Task: estimate the DFT-PBEsol result for Al3V3As8 (R3).
Answer: theoretical density 4.062 g/cc, mean NN distance 2.445 angstrom, a-axis lattice constant 12.28 angstrom, lattice constant c 7.821 angstrom and mean bond length between the As site and its 3 nearest neighbours 2.467 angstrom

Q: What does r2SCAN+rVV10 give for ordered W0.25Mo0.75O2 (Pmm2)?
A: The theoretical density is 7.353 g/cc, the mean NN distance is 2.028 angstrom, the a-axis lattice constant is 2.814 angstrom, the unit-cell edge length b is 9.876 angstrom, the lattice constant c is 4.874 angstrom and the mean bond length between the O site and its 3 nearest neighbours is 2.032 angstrom.

Task: estimate the DFT-r2SCAN result for In2BP2As (Imm2).
Answer: theoretical density 4.953 g/cc, mean NN distance 2.199 angstrom, a-axis lattice constant 3.863 angstrom, unit-cell edge length b 11.57 angstrom, lattice constant c 5.660 angstrom and mean bond length between the B site and its 4 nearest neighbours 2.108 angstrom

Q: What does DFT-PBE give for TlAlO2 (Fd-3m)?
A: The theoretical density is 6.597 g/cc, the mean NN distance is 2.153 angstrom, the a-axis lattice constant is 8.094 angstrom and the mean bond length between the Tl site and its 20 nearest neighbours is 3.415 angstrom.

Task: estimate the DFT-PBEsol result for ZrGeSi2O8 (Pm).
Answer: theoretical density 5.106 g/cc, mean NN distance 1.840 angstrom, a-axis lattice constant 4.392 angstrom, unit-cell edge length b 2.873 angstrom, lattice constant c 8.970 angstrom and ∠(a, c) of the conventional cell 90.02 °

Q: What does DFT-PBE give for zinc-blende GaAs (F-43m) (-0.8% uniaxial strain along [110])?
A: The theoretical density is 5.085 g/cc, the mean NN distance is 2.482 angstrom, the shortest As nearest-neighbour distance is 2.482 angstrom, the longest As–neighbour distance in the first coordination sphere is 2.488 angstrom and the average Poisson strain is 0.173 %.
Measurements on unstrained GaAs (F-43m) find a density of 5.3 g/cm³ (298 K).

Task: estimate the DFT (LDA) result for Hf3Co3GeSi2 (P-6).
Answer: theoretical density 11.16 g/cc, mean NN distance 2.472 angstrom, a-axis lattice constant 6.197 angstrom, lattice constant c 3.763 angstrom and mean bond length between the Hf site and its 15 nearest neighbours 2.898 angstrom

Task: estimate the DFT-PBEsol result for dhcp Co.
Answer: theoretical density 9.442 g/cc, mean NN distance 2.440 angstrom, a-axis lattice constant 2.455 angstrom, lattice constant c 7.945 angstrom and mean bond length between the Co site and its 12 nearest neighbours 2.447 angstrom
Experiment gives Co (α) a density of 8.9 g/cm³ (293 K).